Simulation summary

Crystal	Space group	Case	Method	Result
Ir2PtCoSi4	Pm	-	vdW-DF-C09	density of states within about 0.2 eV of the Fermi energy 0.247 states/eV per atom
CsCl-type RuAl	-	+2.4% [110] uniaxial strain, lateral dimensions fixed	PBEsol	density of states within about 0.2 eV of the Fermi energy 0.796 states/eV per atom; average electron speed at the Fermi level 5.544 10⁵ m/s; elastic strain energy 8.715 meV/atom; uniaxial stress σ (positive in tension) 8.377 GPa